DFT results

Within SOGGA11, Ru2 S6 Sr1 in P-31m is found to have a polycrystalline shear modulus in the Voigt-Reuss-Hill approximation of 47.92 GPa, an E_Hill of 122.5 GPa, a C11 of 172.2 GPa, a C12 of 92.67 GPa, a C13 of 51.91 GPa and a C33 of 121.1 GPa.

B12 Y1 in Fm-3m was studied in PET-MAD-S 1.6 (machine-learned potential), where its polycrystalline shear modulus in the Voigt-Reuss-Hill approximation equals 208.3 GPa, its E_Hill equals 466.4 GPa, its C11 equals 411.9 GPa, its C12 equals 100.7 GPa, its C44 equals 253.2 GPa and its polycrystalline Poisson's ratio ν (Hill average) equals 0.120.

Within PET-OMat-S (machine-learned potential), Ba3 Mo1 O9 Y2 in P-3m1 is found to have a polycrystalline shear modulus in the Voigt-Reuss-Hill approximation of 64.29 GPa, an E_Hill of 162.5 GPa, a C11 of 198.4 GPa, a C12 of 71.53 GPa, a C13 of 73.68 GPa and a C33 of 197.7 GPa.

Within r2SCAN, Hf1 Se2 in Pca21 is found to have a polycrystalline shear modulus in the Voigt-Reuss-Hill approximation of 41.21 GPa, an E_Hill of 106.6 GPa, a polycrystalline Poisson's ratio ν (Hill average) of 0.293, an aggregate compressional wave velocity VP of 4.153 km s⁻¹ and a polycrystalline transverse sound velocity of 2.245 km s⁻¹.

Within MACE-MPA-0 (machine-learned potential), O2 Sr1 Zn1 in R-3m is found to have a polycrystalline shear modulus in the Voigt-Reuss-Hill approximation of 14.22 GPa, an E_Hill of 39.59 GPa, a C11 of 83.39 GPa, a C12 of 35.88 GPa, a C13 of 42.74 GPa and a C33 of 168.8 GPa.

Within PET-OMat-S (machine-learned potential), Co1 Ta1 in R-3m (remark: doubtful: the cell is unstable against strain in DFT) is found to have a polycrystalline shear modulus in the Voigt-Reuss-Hill approximation of 22.12 GPa, an E_Hill of 63.72 GPa, a polycrystalline Poisson's ratio ν (Hill average) of 0.440, an aggregate compressional wave velocity VP of 3.916 km s⁻¹, a polycrystalline transverse sound velocity of 1.279 km s⁻¹ and an elastic Debye temperature θD of 176.8 K.

C3 N3 Ta2 W4 in P3m1 was studied in PET-OMat-S (machine-learned potential), where its polycrystalline shear modulus in the Voigt-Reuss-Hill approximation equals 201.3 GPa, its E_Hill equals 506.3 GPa, its C11 equals 633.6 GPa, its C12 equals 200.5 GPa, its C13 equals 187.5 GPa and its C33 equals 718.8 GPa.

Within PET-OMat-S (machine-learned potential), Co2 O4 Pt1 Si1 in Fmm2 is found to have a polycrystalline shear modulus in the Voigt-Reuss-Hill approximation of 24.80 GPa, an E_Hill of 69.44 GPa, a polycrystalline Poisson's ratio ν (Hill average) of 0.400, an aggregate compressional wave velocity VP of 4.704 km s⁻¹, a polycrystalline transverse sound velocity of 1.920 km s⁻¹ and an elastic Debye temperature θD of 278.9 K.

Hf2TeSe in P-6m2 was studied in SevenNet-l3i5 (machine-learned potential), where its polycrystalline shear modulus in the Voigt-Reuss-Hill approximation equals 59.70 GPa, its E_Hill equals 152.9 GPa, its C11 equals 164.7 GPa, its C12 equals 78.65 GPa, its C13 equals 82.83 GPa and its C33 equals 243.1 GPa.

Si1 Ti1 V1 in P4/nmm (on the lattice of HfVSi) was studied in SevenNet-0 (machine-learned potential), where its polycrystalline shear modulus in the Voigt-Reuss-Hill approximation equals 28.24 GPa, its E_Hill equals 77.46 GPa, its C11 equals 105.0 GPa, its C12 equals 98.59 GPa, its C13 equals 79.72 GPa and its C33 equals 195.4 GPa.

Ag1 C2 Rb1 in P42/mmc was studied in PBEsol, where its polycrystalline shear modulus in the Voigt-Reuss-Hill approximation equals 12.49 GPa, its E_Hill equals 32.43 GPa, its C11 equals 163.1 GPa, its C12 equals 4.56 GPa and its C13 equals 6.29 GPa.

Within SevenNet-l3i5 (machine-learned potential), Ni1 Pd1 Si1 Sr1 in R3m is found to have a polycrystalline shear modulus in the Voigt-Reuss-Hill approximation of 28.10 GPa, an E_Hill of 74.70 GPa, a C11 of 138.9 GPa, a C12 of 64.72 GPa, a C13 of 44.45 GPa and a C33 of 91.87 GPa.